Simulation summary

Task: estimate the DFT (PBEsol) result for K$_3$LuTa$_2$O$_8$ [P$\bar{3}$m1].
Answer: formation energy -2.69 eV/atom

Task: estimate the r2SCAN meta-GGA result for K$_2$PdO$_2$ [Cmc2$_1$].
Answer: formation energy -1.18 eV/atom

Q: What does BEEF-vdW give for Hf$_6$C [P$\bar{3}$1m]?
A: The formation energy is -0.25 eV/atom.

Q: What does MACE-MPA-0 (machine-learned potential) give for YPdZn$_2$Al [Imm2]?
A: The formation energy is -0.55 eV/atom.

Q: What does AM05 give for Co$_4$NiPtGa$_6$ [I4/mmm] (remark: doubtful: it includes the strain energy of another functional's geometry)?
A: The formation energy is -0.37 eV/atom.

Q: What does r2SCAN meta-GGA give for MgScInGa [Pmmm]?
A: The formation energy is -0.45 eV/atom.

Task: estimate the OFR2 result for NiPt$_2$Se$_6$ [R$\bar{3}$] (remark: doubtful: it includes the strain energy of another functional's geometry).
Answer: formation energy -0.40 eV/atom

Q: What does DFT (PBEsol) give for Rb2SrPb2Se4 [C2/m]?
A: The formation energy is -1.04 eV/atom.

Task: estimate the DFT (PBEsol) result for LiMgHgBi [F$\bar{4}$3m].
Answer: formation energy -0.37 eV/atom

Q: What does HSE06 hybrid DFT give for HfZrTi2As2 [I4mm]?
A: The formation energy is -1.09 eV/atom.

Task: estimate the MS0 result for SrScRu2Ge2 [P4mm].
Answer: formation energy -0.58 eV/atom

Task: estimate the DFT (PBEsol) result for Ga$_2$AlN$_2$As [P3m1].
Answer: formation energy -0.38 eV/atom

Task: estimate the SevenNet-l3i5 (machine-learned potential) result for BeZn2Te3 [P3m1].
Answer: formation energy -0.43 eV/atom

Task: estimate the HSE06 hybrid DFT result for In$_2$BiSbSe$_4$ [P2/m].
Answer: formation energy -0.33 eV/atom

Task: estimate the HSE06 hybrid DFT result for Li$_2$TiTeO$_6$ [Fm$\bar{3}$m].
Answer: formation energy -1.94 eV/atom

Q: What does mBEEF give for Si$_5$C$_3$ [R3m] (remark: doubtful: it includes the strain energy of another functional's geometry)?
A: The formation energy is 0.22 eV/atom.

Task: estimate the r2SCAN meta-GGA result for double perovskite Ba$_2$LuSbO$_6$.
Answer: formation energy -2.96 eV/atom

Q: What does MS-B86bl give for AgCu$_2$Pt [Ama2] (remark: doubtful: it includes the strain energy of another functional's geometry)?
A: The formation energy is 0.02 eV/atom.

Task: estimate the HSE06 hybrid DFT result for BaIrRhC2 [I-4m2].
Answer: formation energy 0.06 eV/atom

Q: What does SevenNet-l3i5 (machine-learned potential) give for Zr3Rh2PdAl3 [P-62m]?
A: The formation energy is -0.84 eV/atom.

Q: What does DFT (PBEsol) give for Co$_4$Al$_3$Sn [P4/mmm]?
A: The formation energy is -0.41 eV/atom.

Task: estimate the SevenNet-l3i5 (machine-learned potential) result for Y$_2$BiTe [R$\bar{3}$m].
Answer: formation energy -1.14 eV/atom

Q: What does r2SCAN meta-GGA give for SrMg2Bi2 [P-3m1]?
A: The formation energy is -0.76 eV/atom.

Task: estimate the MS-B86bl result for MgSnCu$_4$ [F$\bar{4}$3m].
Answer: formation energy -0.17 eV/atom

Q: What does vdW-DF3-opt2 give for Sc$_2$CuAl [Amm2]?
A: The formation energy is -0.33 eV/atom.

Task: estimate the MACE-MPA-0 (machine-learned potential) result for ZrNiSi [P4/nmm].
Answer: formation energy -0.92 eV/atom

Q: What does r2SCAN+rVV10 give for CaHfPt$_2$ [P4/mmm]?
A: The formation energy is -1.06 eV/atom.

Task: estimate the PET-OMAD-S (machine-learned potential) result for ZrSnPt$_6$ [Fm$\bar{3}$m].
Answer: formation energy -0.71 eV/atom

Q: What does rSCAN give for Ru$_3$Co$_2$Al$_5$ [P4/mmm]?
A: The formation energy is -0.63 eV/atom.

Q: What does DFT-LDA give for HfZrPtS$_6$ [P3m1]?
A: The formation energy is -1.30 eV/atom.

Task: estimate the BLYP result for SrNiAuZn [R3m].
Answer: formation energy -0.48 eV/atom

Q: What does DFT-LDA give for CsZnInCl$_6$ [P312] (remark: doubtful: it includes the strain energy of another functional's geometry)?
A: The formation energy is -1.49 eV/atom.